Simulation summary

ordered NiGe$_{0.5}$Si$_{0.5}$(010) (space group Pmn2$_{1}$), film thickness 5.3 Å / MACE-MPA-0 (machine-learned potential) / surface energy 1.50 J/m²
PtPdTe$_{4}$(001) (space group P2$_{1}$/c), film thickness 13.3 Å / DFT-PBE (remark: doubtful: it includes the strain energy of another functional's geometry) / surface energy 0.14 J/m²